DFT results

crystal & symmetry & functional & energy above the convex hull [meV/atom] & E$_{coh}$ [eV atom⁻¹] & density [g/cc] & energy of formation including the spin-orbit interaction [eV atom⁻¹] \\
\hline
Li$_{2}$Tl$_{3}$InI$_{6}$ & No. 12 & r2SCAN+rVV10 & 44 & 2.67 & 5.71 & -0.812 \\